Computed values

compound & space group & theory & remark & electron effective mass [m_0] \\
\hline
At$_{3}$Ba$_{4}$BrH$_{4}$ & I4mm, no. 107 & r²SCAN & - & 0.52 \\
Cl$_{5}$Cs$_{4}$Tl & I4, no. 79 & LDA & doubtful & 0.76 \\
RbKNa2MgZn3P4 & Cm & r²SCAN & - & 0.17 \\
ordered Sc$_{0.5}$In$_{0.25}$Al$_{0.25}$N & Cm, no. 8 & PBEsol & - & 0.53 \\